Calculated properties

We ran HSE06 on r2SCAN+rVV10 geometries on a coherent, periodic (111) multilayer of perovskite-phase SrTiO3 and CaHfO3 (1/1 cation-layer stacking, stress-free) (remark: not checked against measurements) and found that its formation energy relative to 0.5 perovskite SrTiO3 + 0.5 perovskite CaHfO3 is 124.6 meV per formula unit.